First-principles data

formula, space group, case, method, remark, result
orthorhombic LaMn2SiN, "Cmcm, no. 63", "(100)-oriented surface, d_slab = 3.8 Å", N12, not the ground state; doubtful, spin polarisation of the electronic states near the Fermi level -25.48 %
Y4Ru3Ni, -, "(100) film, about 7 Å thick ({110} on the underlying cubic axes), with Co for the outermost Ni", DFT (PBEsol), -, spin polarisation of the electronic states near the Fermi level -28.05 %; maximum local spin moment 1.030 μ_B
BaMnAl3, Pm-3m, "neutral Al vacancy, 40-atom cell", HSE06 hybrid DFT, -, spin polarisation of the electronic states near the Fermi level 4.99 %
trigonal Co3AgCu2, "P3m1, no. 156", "(11-20)-oriented surface, d_slab = 3.8 Å", DFT (PBEsol), doubtful, spin polarisation of the electronic states near the Fermi level -60.47 %
CoIn2, -, "(101) thin film, ≈8 Å thick, Co → Ir substitution at the outermost Co sites", HSE06 hybrid DFT, -, spin polarisation of the electronic states near the Fermi level 16.54 %; maximum local spin moment 1.869 μ_B
Cu2Ti3CrS8, R-3m, "Sb substituting for S (next to 1 Cu and 3 Ti), 1 in 16", DFT-LDA, not the ground state; doubtful, spin polarisation of the electronic states near the Fermi level 5.50 %; cell spin magnetic moment 5.759 μ_B
LaNi4Au, P-6m2, "neutral La vacancy, 36-atom cell", BEEF-vdW, -, spin polarisation of the electronic states near the Fermi level -34.10 %; cell spin magnetic moment 6.726 μ_B; maximum local spin moment 0.379 μ_B
monoclinic HfTi3VN5, "Cm, no. 8", "neutral Ti-site vacancy (site 2 of 3), 30-atom simulation cell", HSE06 hybrid DFT, -, spin polarisation of the electronic states near the Fermi level -56.94 %; maximum local spin moment 1.753 μ_B
Ni3CuS8, R-3, "Zn substituting for Ni, 1 in 6", HSE06 hybrid DFT, -, spin polarisation of the electronic states near the Fermi level 95.30 %; cell spin magnetic moment 8 μ_B; maximum local spin moment 1.510 μ_B
trigonal CeAl2Ge2, "P-3m1, no. 164", -, DFT (PBEsol), -, spin polarisation of the electronic states near the Fermi level 67.61 %; maximum local spin moment 0.750 μ_B
Fe3PtPd2, Pmmm, "(110) surface, 4.3 Å film", DFT (PBEsol), doubtful, spin polarisation of the electronic states near the Fermi level -61.02 %
GdPd2In, Fm-3m, "(110) surface, 4.8 Å film", r2SCAN meta-GGA, -, spin polarisation of the electronic states near the Fermi level 28.02 %; maximum local spin moment 6.841 μ_B